Simulation summary

Tl3PaS4 [I-43m] | HSE06 hybrid DFT | calculated E_gap 1.6 eV
HgBe2F6 [C2/c] | r2SCAN+rVV10 | calculated E_gap 3.6 eV
Si3BC3P [P3m1] | r2SCAN meta-GGA | calculated E_gap 1.1 eV
EuScSb [I4/mmm] | r2SCAN meta-GGA | calculated E_gap 0.0 eV
La2TeBr2 [P-3m1] | vdW-DF3-opt2 | calculated E_gap 0.0 eV
BaSrZr2O6 [Fm-3m] | HSE06 hybrid DFT | calculated E_gap 4.8 eV
Sr2Sn [Pnma] | HSE06 hybrid DFT | calculated E_gap 0.6 eV
Bi2MgS4 [R-3m] | r2SCAN+rVV10 | calculated E_gap 1.5 eV
Ta5Ni6Sn6 [Cm] | r2SCAN meta-GGA | calculated E_gap 0.0 eV
SrAlO(BO3) [Pccn] | DD-r2SCANH with spin-orbit coupling | calculated E_gap 8.2 eV
CsTlF2 [P21/c] | HSE06 hybrid DFT | calculated E_gap 4.8 eV
CaTi2O4Cl2 [I4/mmm] | HSE06 hybrid DFT | calculated E_gap 2.9 eV
Nb2O4BrCl [Pmn21] | r2SCAN meta-GGA | calculated E_gap 2.1 eV
TlScSe2 [R-3m] | HSE06+D3 | calculated E_gap 0.9 eV
Cd4GeSe6 [Cc] | HSE06 hybrid DFT | calculated E_gap 1.7 eV; vs experiment: band gap 1.77 eV (single crystal, direct, photocurrent quantum yield spectra)
CsLi4Pb2Cl13 [P-1] | HSE06 hybrid DFT | calculated E_gap 2.4 eV